| Compound | Symmetry | System | Theory | Remark | Result |
|---|---|---|---|---|---|
| an extra Rh atom in amorphous Ta2O5 | - | mean over cells' lowest sites | r²SCAN+rVV10 on r²SCAN geometries | not checked against measurements; a learned potential made the glass | (3+/2+) CTL above the VBM 1.71 eV; (2+/1+) CTL above the VBM 2.02 eV; (1+/1-) CTL above the VBM 2.73 eV |
| the gas-phase ligand exchange VCl4 + Si2H6 → VHCl3 + SiH3SiH2Cl | - | - | CCSD(T)//ωB97X-D3(BJ) | not checked against measurements; its basis overbinds saddles with such heavy atoms, so the barrier is probably too low | 298 K activation enthalpy for the doublet channel measured from the separated-reactant asymptote 105.0 kJ/mol |
| gas-phase dissociative electron attachment e⁻ + Ru(NH2)(hfac)(CO)2 → Ru(NH2)(CO)2 + hfac⁻ | - | hfac: hexafluoroacetylacetonato | PBE0-D3(BJ)//ωB97X-D3(BJ) | not checked against measurements | thermodynamic threshold energy at 0 K -0.45 eV |
| reaction Mo(C6H6)(CO)3* + O* → Mo(cyclo[CCHCHCHCHCH])(CO)3* + OH* on Mo(110) precovered with 9.1 O per nm² | - | 1.75 nm² cell | r²SCAN+rVV10//rev-vdW-DF2 | the same calculation in rev-vdW-DF2 missed its lab check on clean surfaces' barriers; the barrier may be far too high, as the path may not begin at the reactant's lowest pose | activation barrier from reactants adsorbed at infinite separation 3.01 eV |
| TiSi2 | Fddd | freestanding 1.24-nm-thick (111)-oriented thin film, with a the shortest axis and c the longest, 20 atomic layers, both faces Si-terminated and cut 0.28 Å above the next Si layer, with 4.4 H atoms/nm² adsorbed in an ordered layer on the top face, 300 K, current along [10-1] | RPBE on rescaled r²SCAN geometries | not checked against measurements; for the clean film: partly reconstructed from the ideal cut | ballistic conductance normalised by that of the bare film for the same transport direction 0.897 |
| the reaction CH3OH* → CH3O* + H* on Ru(0001) precovered with 5.9 CO per nm² | - | 1.02 nm² cell | optB88-vdW//rev-vdW-DF2 | the same calculation in rev-vdW-DF2 missed its lab check on clean surfaces' barriers | activation barrier relative to the adsorbed reactant 1.04 eV; reverse activation energy relative to the separately adsorbed products 1.45 eV; ΔETS relative to the clean surface (gas-phase reference for both) -0.03 eV |
| Ge–Si bond scission in aqueous GeH2(OH)-SiH3, a molecular model of SiGe, by H2O with the aid of H3PO4 | - | 3 further explicit waters, etchant at 1 mol/L, an alternative to the lowest path found, direct path with no adduct | LC-ωPBE-D3(BJ)/SMD//B3LYP-D4 | this method missed its lab check; ωB97M-V's barriers for Ge and SiGe are far above those from measured etch rates | activation free energy at 25 °C (largest rise from the reactants or any earlier minimum) 188.2 kJ/mol |
| monoclinic HfO2 | - | Ag_Hf, charge +2, spin 1/2, about C1 symmetry | HSE06 hybrid DFT | - | N↑ − N↓ summed over all Ag atoms 0.00 electrons; N↑ − N↓ summed over all Hf atoms -0.03 electrons; N↑ − N↓ summed over all O atoms 1.03 electrons |
| the reaction CH3CH(CH3)O* → CH3C(CH3)O* + H* on Pt(111) | - | - | optB88-vdW//rev-vdW-DF2 | the same calculation in rev-vdW-DF2 missed its lab check | activation barrier relative to the adsorbed reactant 0.23 eV |
| RuSi | Pm-3m | Zn solute, rich limits set by the pure elements or spontaneous vacancies, ignoring other compounds | optB86b-vdW on r²SCAN geometries | not checked against measurements | activation energy for interstitial diffusion at equilibrium under Ru-rich conditions, referenced to the most stable site 7.28 eV; activation energy for interstitial diffusion at equilibrium under Si-rich conditions, referenced to the most stable site 6.68 eV |
| alpha-Al2O3 | R-3c | F on O's site next to Mg on Al's site, charge -1, spin 1/2, about C1 symmetry, nucleus: Al with 5 O at 1.83 to 2.04 Å, with the most spin | HSE06 hybrid DFT | this charge is never the stable one | ²⁷Al CQ -7.68 MHz; nuclear quadrupole coupling asymmetry η 0.31; spin-up minus spin-down electron count in the atom's Voronoi cell 0.292 electrons; s contribution to the site's PAW-sphere spin magnetisation 0.084 electrons; net p-electron spin within the atom's projector augmented-wave sphere 0.065 electrons; d-orbital spin population in the atom's PAW sphere 0.016 electrons |
| amorphous In-Ga-Zn oxide (In:Ga:Zn = 2:1:3) | - | O atom (bonded to 1 In, 1 Ga and 1 Zn; 3.99 Å from the defect) at an O vacancy holding two H (charge +2; as one H on metal and a hydroxyl; the missing O was bonded to 2 In and 2 Zn; nearest metals In at 2.1 Å, In at 2.2 Å, Zn at 2.6 Å, Zn at 3.1 Å and Zn at 3.2 Å) | r2SCAN meta-GGA | such values missed their lab check; a learned potential made the glass | NQCC C_Q for ¹⁷O 5.65 MHz; asymmetry parameter of the nuclear quadrupole interaction 0.32 |
| amorphous Ga-Zn oxide (Ga:Zn = 1:1) | - | O atom (bonded to 1 Ga and 2 Zn; 3.18 Å from the defect) at an O vacancy holding one H (charge -1; as H on metal; the missing O was bonded to 1 Ga and 2 Zn; nearest metals Ga at 1.7 Å, Zn at 2.0 Å, Zn at 2.3 Å, Zn at 2.8 Å and Ga at 3.6 Å) | LAK on r²SCAN geometries | such values missed their lab check; a learned potential made the glass; it may ionize in a larger cell; metals trap two of the electrons | NQCC C_Q for ¹⁷O 4.57 MHz |
| GaP | - | V_P–Zn_Ga, charge +1, spin 1/2, about C3v symmetry, nucleus: Zn with 3 P at 2.30 Å, part of the defect, 4.32 Å from the atom with the most spin | HSE06 hybrid DFT | this charge is never the stable one; the isotropic part lacks core polarization | ⁶⁷Zn A-tensor principal value closest to zero 0.81 MHz; intermediate-magnitude principal value of the ⁶⁷Zn hyperfine tensor 0.81 MHz; principal component of A(⁶⁷Zn) with the largest absolute value 4.06 MHz |
| a-InGaZnO (In:Ga:Zn = 10:1:1) | - | In atom (neighbours O at 2.11, 2.16, 2.18 and 2.22 Å; H at 1.76 Å; nearest metal In at 3.09 Å; 1.76 Å from the defect) at an O vacancy with one H 2.3 Å away (charge -1; as H on metal; the missing O was bonded to 3 In; the metals nearest to the vacant site are In at 1.5 Å, In at 1.9 Å, In at 2.3 Å, In at 3.1 Å and In at 3.5 Å) | HSE06 on r²SCAN geometries | such values missed their lab check, which had only other elements; a learned potential made the glass; it may ionize in a larger cell; metals trap two of the electrons, and in HSE06 such forms are almost never as stable as charge +1 | ¹¹⁵In quadrupolar coupling constant C_Q -343 MHz; asymmetry parameter of the nuclear quadrupole interaction 0.74 |
| baddeleyite (ZrO2) | - | Sr_Zr–F_O, charge -1, on the O site with 3 Zr at 2.05 to 2.16 Å, atom: O with 2 Zr at 1.95 to 2.05 Å and 1 Sr at 2.28 Å, 2.3 Å from the defect | r²SCAN ΔSCF | such values missed their lab check | oxygen 1s core-electron binding energy minus its value at the same site in the defect-free lattice -0.58 eV; O 1s binding energy minus its site-averaged value in the defect-free lattice -0.81 eV; initial-state term of ΔEB(O 1s) (defective minus perfect crystal, same site) -0.65 eV; final-state relaxation contribution to the O 1s BE shift from the perfect-lattice value at the same site 0.07 eV |
| reaction Rh(CH2CHCH2)(CO)2* → Rh(CO)2* + CH2CHCH2* on Si-terminated MnP-type RhSi(011) (axes b < a < c) precovered with 12.6 H per nm² | - | 1.58 nm² cell | r²SCAN+rVV10//rev-vdW-DF2 | the same calculation in rev-vdW-DF2 missed its lab check on clean surfaces' barriers; the surface itself rearranges; the layer rearranges into a higher form than its reference, and a lower one may exist; only an estimate, as no saddle converged | transition-state energy relative to the gas-phase reactant -1.24 eV; ΔETS relative to the clean surface (gas-phase reference for both) 1.75 eV |
| bare bixbyite In2O3(111) | - | recoil ejection of O from the surface, kick along the outward normal to the O atom, which has 4 O-In bonds to the surface and lies 1.36 Å below the highest atom, 1.78 nm² cell at 0 K | RPBE on r²SCAN geometries | not checked against measurements | frozen-geometry removal energy E_rem of neutral O 5.70 eV |
| a-InGaZnO (In:Ga:Zn = 1:3:6) | - | O atom (bonded to 1 Ga and 2 Zn; 3.01 Å from the defect) at an O vacancy (charge +2; the missing O was bonded to 1 Ga and 3 Zn; nearest metals Zn at 2.3 Å, Zn at 2.5 Å, Zn at 2.6 Å, Ga at 2.8 Å and Zn at 3.2 Å) | HSE06 on r²SCAN geometries | such values missed their lab check; a learned potential made the glass; includes a lasting rearrangement of the glass | NQCC C_Q for ¹⁷O 4.75 MHz |
| amorphous indium-gallium oxide (2:1 In:Ga) | - | O atom (of a hydroxyl; neighbours In at 2.11 Å (which has 5 O), In at 2.25 Å (5 O), In at 2.31 Å (6 O); H at 0.989 Å; 0.99 Å from the defect) at interstitial H (charge +1; as a hydroxyl; nearest metals In at 2.5 Å, In at 2.6 Å, Ga at 2.6 Å, In at 2.6 Å and In at 2.7 Å), 1 eV broadening, energy scale calibrated to ZnO's measured peak | LAK with a full core hole on r²SCAN geometries | not checked against measurements; a learned potential made the glass | X-ray absorption cross-section σ at O K-edge peak 1 of 3 1.08 Mb; peak absorption cross section at the oxygen K edge (2nd peak out of 3) 1.43 Mb; O K-edge XAS peak height (absolute cross section, 3rd of 3 peaks) 0.76 Mb |
| ordered Si0.5Ge0.5 | F-43m | PKA on the Si sublattice, bonded to 4 Ge, 144-atom cell at 0 K, kicked along [-1 0.15 0.55], 46° from pointing at a bonded neighbour, on a line that passes 1.1 Å from the Ge atom 4.5 Å ahead, one trajectory after a recoil of 29.7 eV | r2SCAN meta-GGA | not checked against measurements | excess energy of the relaxed damaged cell over the undamaged cell 2.95 eV |
| diamond-structure Ge (Fd-3m) in which Ti replaces 0.781% of the atoms (N_Ti = 3.4×10²⁰ cm⁻³) | - | periodic array of neutral dopants, at the undoped r2SCAN lattice, no spin-orbit coupling, conduction band edge taken at L | TASK on r²SCAN geometries | not checked against measurements | calculated center of gravity of the in-gap impurity band relative to the valence-band maximum 0.81 eV; calculated lower edge of the in-gap impurity band relative to the VBM 0.74 eV; calculated highest energy of the in-gap dopant band relative to the VB edge 0.84 eV; fractional occupation of the impurity band in the band gap 0.0 %; projection of the in-gap impurity band onto the Ti atom 77 %; contribution of the atoms neighboring Ti to the in-gap impurity band 4 % |
| TaSi2 | P6222 | C40 structure, in shear on (0001) along [01-10], other stresses relaxed | r2SCAN meta-GGA | not checked against measurements | engineering shear strain γm corresponding to the stress maximum 19.2 % |
| O-covered Nb(110) at a coverage of 4.3 O atoms/nm², starting from the clean surface | - | 0.92 nm² cell | r²SCAN+rVV10 | this method missed its lab check on level shifts | work function 4.31 eV; change in surface work function compared with the surface before modification -0.38 eV |
| an O vacancy near the interface of GeO2 on Ge(001) | - | 2.1 Å into the amorphous GeO2 from interface 1, total charge 0, reaction: Ge-Ge + HF → Ge-F + H-Ge | HISS | one path at one site in one model; the reactants have a lower arrangement; not checked against measurements | forward barrier height 2.35 eV; reaction energy 0.58 eV |
| gas-phase electron-impact dissociative ionization e + MgH(NiPr2) → MgH⁺ + NiPr2 + 2e | - | - | ωB97M-V//ωB97X-D3(BJ) | not checked against measurements | thermodynamic threshold energy at 0 K 10.00 eV |
| rock-salt PbSe | Fm-3m | interstitial B, with the pure elements as reservoirs | HSE06 hybrid DFT | a lower state may be missing; not checked against measurements | energy of defect formation with the Fermi level at the gap centre 2.42 eV; thermodynamically stable charge state at EF = E_VBM + Eg/2 3 e; formation energy (charge +3, Fermi level at VBM) 1.34 eV; formation energy (charge +1, Fermi level at VBM) 2.65 eV |
| reaction TiCpCl3* → TiCpCl2* + Cl* on Al-terminated γ-TiAl(110) precovered with 7.3 CH3 per nm² | - | 1.37 nm² cell | r²SCAN+rVV10//rev-vdW-DF2 | the same calculation in rev-vdW-DF2 missed its lab check on clean surfaces' barriers; the surface itself rearranges; the energy of spin polarization is rev-vdW-DF2's; the layer rearranges into a lower form than its reference; counts from the reactant's rearranged layer; the slab's lower magnetic state isn't used | activation barrier relative to the adsorbed reactant 1.20 eV |
| wurtzite GaN | P63mc | Al on Ga's site, charge 0, C3v symmetry | RPBE at r²SCAN's lattice | - | mean Al–N distance (defect Al to 4 N neighbours) 1.891 Å |
| oxidation by aqueous H2O2 of the Si–H bond in SiGe modeled as a SiH(GeH3)(OH)–H cluster | - | 3 further explicit waters, etchant at 1 mol/L, multistep oxidation | ωB97M-V/SMD//B3LYP-D4 | this method missed its lab check | free energy of the pre-reaction complex with respect to the isolated reactants at 25 °C 23.8 kJ/mol; Gibbs energy of the addition intermediate at 25 °C measured from the isolated reactants 80.7 kJ/mol; ΔG‡ of TS2 for H transfer with O–H formation, Si–H cleavage and O–O cleavage at 25 °C, measured from the separated reactants 127.3 kJ/mol; ΔGPC relative to isolated reactants (T = 25 °C) -428.0 kJ/mol |
| bare Ir(111) surface | - | C atom (bonded to H, 2 C and Hf) of intact adsorbed HfCp(NMe2)3, coverage 0.98 per nm² | PBEsol ΔSCF on r²SCAN+rVV10 geometries | not checked against measurements; partly dissociated, with a bond stretched by over 18% | core-level C 1s binding-energy shift (relative to C bonded to H, 2 C and Hf in gaseous HfCp(NMe2)3, after adding the adsorbate-free surface's work function) -0.59 eV |
| interstitial Zn atom in the vicinity of the a-Al2O3/a-InGaZn4O7 interface | - | 4.0 Å into the amorphous Al2O3 from interface 1, bonded to 5 O at charge +2 | HISS | one site in one model; shallow levels aren't counted | stable charge state across the a-InGaZn4O7 band gap 2 e |